Computed values

DFT-LDA gives a neutral N vacancy (site 1 of 2) in beta-silicon nitride (periodic cell with 28 atoms) a total magnetization of the cell of 1 μB and a largest atomic spin magnetic moment of 0.260 μB.
DFT (PBEsol) gives a 2D sheet of magnesium chloride a mean in-plane stiffness (2D Young's modulus) of 37.83 N/m.
DFT (PBEsol) gives ordered Zr0.5Ti0.5C (010) in Pmmn, No. 59 (4.8 Å thin film) an average nearest-neighbor distance ⟨dNN⟩ of 1.858 Å, a vertical distance between the film's topmost and bottommost nuclei of 3.554 Å and a shortest interatomic distance of 1.663 Å.
r2SCAN meta-GGA predicts that a sheet of BiSb3Se4Te2 in Pm (1 layer) has an electron affinity (EA) of 4.56 eV.
DFT-LDA gives a (110) film of CsI (about 10 Å thick, with Rb for the outermost Cs) an electron affinity (EA) of 1.95 eV.
CHGNet 0.3.0 (machine-learned potential) gives ordered Hf0.5Ti0.5O2 in Pc, No. 7 a V/N of 11.1 Å3/atom.
DFT (PBE) gives SnSi2CGe2 in Cm, No. 8 a ΔEf of 0.30 eV per atom.
PET-OMat-S (machine-learned potential) gives ZrGe2Si3N8 in R-3m, No. 166 a second-order elastic constant C44 of 155.5 GPa, a largest normal-mode wavenumber at the simulation cell's Brillouin-zone center of 854.1 cm-1, a mixing energy relative to Ge3Si3N8 and Zr3Si3N8 in the R-3m structure of 77.89 meV atom⁻¹, a νH of 0.196, a longitudinal acoustic velocity (polycrystalline average) of 9.127 km/s and a polycrystalline transverse sound velocity of 5.612 km/s.
PBE+D3(BJ) gives a sheet of Ti5AlI2 in I4/mmm (2 layers) a theoretical energy gap of 0.00 eV.
DFT (PBEsol) gives a neutral Cs vacancy in vacancy-ordered double perovskite cesium platinum iodide (periodic cell with 36 atoms) a mean outward displacement of first-shell atoms from the defect site of 0.011 Å and a largest displacement of a host atom of 0.019 Å.
DFT (PBEsol) gives orthorhombic nickel germanide (100) in Pnma, No. 62 (8.0 Å thin film) an average nearest-neighbor distance ⟨dNN⟩ of 2.347 Å, a vertical distance between the film's topmost and bottommost nuclei of 7.196 Å and a shortest interatomic distance of 2.308 Å.
DFT-LDA gives Hf2SiGeO8 in P-1, No. 2 an average electron effective mass of 0.78 m0.